formula	symmetry	case	method	remark	result	expt.
Ca7CuPt2O12	C2	at 600 K	r²SCAN	-	ω at 50% κph accumulation 62 cm⁻¹; ω at 90% κph accumulation 214 cm⁻¹	-
K2NiF4-type Ca2GeO4	I4/mmm	electrons	r2SCAN+SOC	-	S (900 K, doping 1e+18 cm⁻³) -542 μV/K; S (900 K, doping 1e+19 cm⁻³) -345 μV/K; S (900 K, doping 1e+20 cm⁻³) -165 μV/K	-
CdZn3O4	P3m1	electrons	HSE06+SOC	-	S (600 K, doping 1e+18 cm⁻³) -401 μV/K; S (600 K, doping 1e+19 cm⁻³) -212 μV/K; S (600 K, doping 1e+20 cm⁻³) -72 μV/K	-
CaAgTeF	P4/nmm	-	r²SCAN	-	ε∞ 6.09; ionic dielectric constant ε_ion 9.84; index of refraction 2.47; birefringence δ 0.270; sub-bandgap reflectance 0.179; electronic polarizability 12.5 Å³ per formula unit	-
FeInTeO6	P42nm	-	r2SCAN+U and HSE06	-	highest polar LO phonon frequency 765 cm⁻¹	-
Na2SrV4O12	P4/nbm	-	r²SCAN	without LO-TO splitting	highest Γ-point phonon frequency 986 cm⁻¹	-
Hf3O3N2	Cm	-	r²SCAN	signs depend on the cell's orientation	r62^el -0.81 pm/V; r53^el 0.71 pm/V; r21^el -0.67 pm/V; r11^el -0.17 pm/V; r31^el 0.64 pm/V; r23^el -0.05 pm/V	-
Ba2BiO4	P1	electrons in the conduction band	r2SCAN+SOC	The undoped crystal's own electrons and holes change the coefficient by 10 μV/K or more up to 10¹⁸ per cm³ at 300 K, up to 10¹⁹ at 600 K and up to 10²⁰ at 900 K, and the second set's often at heavier doping and lower temperature too. Those values hang on the gap, and on giving electrons and holes the same relaxation time. r2SCAN usually makes a gap too narrow. HSE06 gives these bands a gap of 0.59 eV	S (600 K, doping 1e+18 cm⁻³) -122 μV/K; S (600 K, doping 1e+19 cm⁻³) -186 μV/K; S (600 K, doping 1e+20 cm⁻³) -212 μV/K; S (600 K, doping 1e+21 cm⁻³) -54 μV/K	-
HfV3O9	Cc	-	r2SCAN+U	-	energy above the convex hull 51 meV/atom; crystal density 3.61 g/cm³; formation energy per atom including spin-orbit coupling -2.684 eV per atom	-
YPS4	I41/acd	at 600 K	r²SCAN	-	heat-carrier mean free path (median) 26 nm; median velocity of the phonons responsible for heat conduction 2.7 km s⁻¹; τ_median of heat-conducting phonons 7.9 ps	-
Sc2GeO5	C2/c	at 300 K	r²SCAN	-	lattice contribution to the thermal conductivity along a within one grain of size 100 nm 5.5 W/m-K; single-grain lattice thermal conductivity κl (b axis, 100 nm grain) 4.9 W/m-K; intragranular κ_lat along the c axis (grain size 100 nm) 5.3 W/m-K	-
In7GaP8	F-43m	electrons	HSE06+SOC	-	S (900 K, doping 1e+18 cm⁻³) -356 μV/K; S (900 K, doping 1e+19 cm⁻³) -176 μV/K; S (900 K, doping 1e+20 cm⁻³) -75 μV/K	-
CaSeO3	P21/c	at 600 K	r²SCAN	-	ω at 50% κph accumulation 58 cm⁻¹; ω at 90% κph accumulation 199 cm⁻¹	-
CuSeO4	C2/c	-	r²SCAN	-	isochoric specific heat capacity (298 K) 0.525 J g⁻¹ K⁻¹	-
ZrSeS	P3m1	holes	r2SCAN+SOC	The undoped crystal's own electrons and holes change the coefficient by 10 μV/K or more up to 10¹⁹ per cm³ at 900 K, and the second set's often at heavier doping and lower temperature too. Those values hang on the gap, and on giving electrons and holes the same relaxation time. r2SCAN usually makes a gap too narrow. HSE06 gives these bands a gap of 1.19 eV	maximum S²σ/τ at 300 K 9.8 ×10¹⁰ W/(m K² s); maximum S²σ/τ at 600 K 27 ×10¹⁰ W/(m K² s); maximum S²σ/τ at 900 K 50 ×10¹⁰ W/(m K² s)	-
Sc5GeTe4	I4/m	-	r²SCAN	-	density of states at the Fermi level with spin-orbit coupling 0.64 per eV per atom	-
Ag2MgGeTe4	I-42m	electrons in the conduction band	r2SCAN+SOC	The undoped crystal's own electrons and holes change the coefficient by 10 μV/K or more up to 10¹⁹ per cm³ at 600 K and up to 10²⁰ at 900 K, and the second set's often at heavier doping and lower temperature too. Those values hang on the gap, and on giving electrons and holes the same relaxation time. r2SCAN usually makes a gap too narrow. HSE06 gives these bands a gap of 0.60 eV	maximum S²σ/τ at 300 K 5.0 ×10¹⁰ W/(m K² s); maximum S²σ/τ at 600 K 14 ×10¹⁰ W/(m K² s); maximum S²σ/τ at 900 K 25 ×10¹⁰ W/(m K² s)	-
Cs2LuF5	C2/m	-	r²SCAN	-	rms vibrational amplitude of F in the a direction at 298 K 0.156 Å; √⟨u_b²⟩ of F at 298 K 0.164 Å; 298 K rms displacement ⟨u_c²⟩^(1/2) of fluorine atoms 0.161 Å	-
calciotantite (CaTa4O11)	-	-	r²SCAN	-	position of the strongest Raman peak 148 cm⁻¹; percent area of the most intense Raman band 16; Raman scattering efficiency of the most intense mode 120 ×10⁻⁹ per cm per sr; Raman efficiency (total) 770 ×10⁻⁹ per cm per sr; Tr(ε∞)/3 4.74	-
Li2In2SiS6	Cc	-	r²SCAN	-	position of the strongest Raman peak 283 cm⁻¹; percent area of the most intense Raman band 7; Raman scattering efficiency of the most intense mode 160 ×10⁻⁹ per cm per sr; Raman efficiency (total) 2200 ×10⁻⁹ per cm per sr; Tr(ε∞)/3 4.68	-
Na2Sb4O7	C2/c	-	HSE06	-	ε∞ 3.59; index of refraction 1.89; birefringence δ 0.164; sub-bandgap reflectance 0.096; electronic polarizability 26.4 Å³ per formula unit	-
MoTe2	P-6m2	-	r2SCAN and r2SCAN+rVV10	-	static dielectric constant 14	MoTe2 (2H, P63/mmc): static permittivity 22.3 (in the basal plane, infrared reflectivity)
MoO3	Pna21	p-type conduction	HSE06+SOC	-	S (300 K, doping 1e+18 cm⁻³) 771 μV/K; S (300 K, doping 1e+19 cm⁻³) 573 μV/K; S (300 K, doping 1e+20 cm⁻³) 378 μV/K; S (300 K, doping 1e+21 cm⁻³) 197 μV/K	-
Sn3WO6	C2/c	-	r2SCAN+rVV10	-	Sn root mean square displacement (1D RMSD) at 0 K 0.041 Å; W root mean square displacement (1D RMSD) at 0 K 0.030 Å; O root mean square displacement (1D RMSD) at 0 K 0.061 Å	-